cubic TaFe4Zn in F-43m, neutral N at an interstitial site (N_i), simulation box of 24 atoms / r2SCAN / maximum change in position of a host atom 0.367 Å
tetragonal Ni5InTe in P4/mmm, neutral H at an interstitial site (H_i), simulation box of 28 atoms / r2SCAN / maximum change in position of a host atom 0.173 Å
trigonal LaPtAlO6 in P312, neutral Al self-interstitial (Al_i), simulation box of 27 atoms / r2SCAN / maximum change in position of a host atom 0.333 Å
zinc-blende AlAs in F-43m, neutral O interstitial, 32-atom cell / r2SCAN / maximum change in position of a host atom 0.697 Å
cubic K2SiH6 in Fm-3m, neutral F at an interstitial site (F_i), simulation box of 36 atoms / HSE06 / maximum change in position of a host atom 2.571 Å
Hf2ZnC in P21/m, neutral Hf interstitial, 32-atom cell / r2SCAN / maximum change in position of a host atom 0.951 Å
rhombohedral LaZrN2 in R-3m, neutral C at an interstitial site (C_i), simulation box of 28 atoms / r2SCAN / maximum change in position of a host atom 0.532 Å
rhombohedral LiIr2AgO6 in R3, neutral Ir vacancy defect (Vac_Ir) (site 1 of 2), simulation box of 40 atoms / PBEsol (remark: doubtful: a reported test of magnetic order or of stability may not show what is said of it) / maximum change in position of a host atom 1.050 Å
BaYZn2Ge2 in P63/mmc, neutral H interstitial, 36-atom cell / r2SCAN / maximum change in position of a host atom 0.252 Å
RuCu5 in C2/m, neutral C interstitial, 30-atom cell / r2SCAN / maximum change in position of a host atom 0.167 Å
orthorhombic TaNb2WP4 in Pmm2, neutral N at an interstitial site (N_i), simulation box of 32 atoms / r2SCAN / maximum change in position of a host atom 0.131 Å
orthorhombic Ti2Ta2CoAl7 in Imm2, neutral H at an interstitial site (H_i), simulation box of 24 atoms / r2SCAN / maximum change in position of a host atom 0.095 Å
MoIr2Co in I4/mmm, neutral H interstitial, 32-atom cell / r2SCAN / maximum change in position of a host atom 0.086 Å
orthorhombic antiperovskite Ba3SiO, neutral Cu at an interstitial site (Cu_i), simulation box of 40 atoms / r2SCAN / maximum change in position of a host atom 0.594 Å
Y3Zr3TaN8 in R-3m, neutral Y interstitial, 60-atom cell / r2SCAN / maximum change in position of a host atom 0.106 Å
rhombohedral Sc8P3Te3S in R-3m, neutral P self-interstitial (P_i), simulation box of 30 atoms / r2SCAN / maximum change in position of a host atom 0.207 Å
monoclinic Ba4Bi2O in P2_1/m, neutral Li at an interstitial site (Li_i), simulation box of 28 atoms / r2SCAN / maximum change in position of a host atom 0.401 Å
triclinic Hf5Ga2C3 in P-1, neutral Hf self-interstitial (Hf_i), simulation box of 30 atoms / PBEsol / maximum change in position of a host atom 3.561 Å
hexagonal Sr5InGa5 in P-6m2, neutral Ga self-interstitial (Ga_i), simulation box of 33 atoms / PBEsol / maximum change in position of a host atom 0.650 Å
orthorhombic MgHgSe2 in Pmn2_1, neutral O at an interstitial site (O_i), simulation box of 32 atoms / r2SCAN / maximum change in position of a host atom 0.779 Å
trigonal Li14MnCuO9 in P3, neutral Li vacancy defect (Vac_Li) (site 4 of 6), simulation box of 25 atoms / PBEsol (remark: doubtful: a reported test of magnetic order or of stability may not show what is said of it) / maximum change in position of a host atom 0.971 Å
rhombohedral Ba2PdAu6Si in R-3m, neutral Ba self-interstitial (Ba_i), simulation box of 30 atoms / r2SCAN / maximum change in position of a host atom 1.462 Å
monoclinic ScHf2Mn9 in C2/m, neutral O at an interstitial site (O_i), simulation box of 36 atoms / r2SCAN (remark: doubtful) / maximum change in position of a host atom 0.274 Å
monoclinic La4Sb3O4 in C2, neutral Sb vacancy defect (Vac_Sb) (8-fold site), simulation box of 33 atoms / PBEsol / maximum change in position of a host atom 0.656 Å
trigonal BaLaAl2Ge2 in P-3m1, neutral Al on the Ge site (Al_Ge), simulation box of 54 atoms / r2SCAN (remark: doubtful: the cells may differ in a second way, such as a distortion that only some of them made, so their differences needn't come from the stated change) / maximum change in position of a host atom 0.172 Å
Zr3PdAu2Zn3 in P-62m, neutral H interstitial, 27-atom cell / PBEsol / maximum change in position of a host atom 0.205 Å
tetragonal Nb2IrRh in P4/mmm, neutral H at an interstitial site (H_i), simulation box of 32 atoms / r2SCAN / maximum change in position of a host atom 0.064 Å
monoclinic Pb5SnS4Se2 in Pm, neutral Pb vacancy defect (Vac_Pb) (site 1 of 5), simulation box of 24 atoms / r2SCAN (remark: doubtful: the cells may differ in a second way, such as a distortion that only some of them made, so their differences needn't come from the stated change) / maximum change in position of a host atom 0.562 Å
tetragonal Sr2MgIn7 in P-4m2, neutral C at an interstitial site (C_i), simulation box of 30 atoms / r2SCAN / maximum change in position of a host atom 0.397 Å
triclinic AgTl2AsSe4 in P1, neutral H at an interstitial site (H_i), simulation box of 32 atoms / PBEsol / maximum change in position of a host atom 0.357 Å
TlGeSbBr6 in P312, neutral Br interstitial, 27-atom cell / r2SCAN / maximum change in position of a host atom 0.558 Å
Ba2MgPd4Sb3 in P-4m2, neutral B interstitial, 30-atom cell / r2SCAN / maximum change in position of a host atom 0.575 Å